Calculated properties

DFT (r2SCAN) run on CuP2 (space group C2/c) finished: ε_1 at 633 nm = 13, ε″(633 nm) = 11
DFT (r2SCAN) run on yttrium ruthenium rhodium carbide (YRu2RhC) (space group P4/mmm) finished: ε_1 at 633 nm = 11, ε″(633 nm) = 19
DFT (r2SCAN) run on Hf-Al compound Hf2Al3 (space group Fdd2) finished: ε_1 at 633 nm = 4.2, ε″(633 nm) = 23
r2SCAN+rVV10 run on strontium silver antimonide (Sr2AgSb2) (space group C2/m) finished: ε_1 at 633 nm = 16, ε″(633 nm) = 14
DFT (r2SCAN) run on copper zinc selenide (CuZnSe2) (space group R3m) finished: ε_1 at 633 nm = 0.22, ε″(633 nm) = 0.75
DFT (r2SCAN) run on Sc-Zr-Rh compound Sc2Zr2Rh3 (space group R-3m) finished: ε_1 at 633 nm = 1.8, ε″(633 nm) = 19
DFT (r2SCAN) run on lanthanum iridium palladium boride (La2Ir3Pd2B4) (space group Fmmm) finished: ε_1 at 633 nm = 3.0, ε″(633 nm) = 15
DFT (r2SCAN) run on Hf-Ta-Al compound Hf2TaAl (space group P4/mmm) finished: ε_1 at 633 nm = 4.9, ε″(633 nm) = 17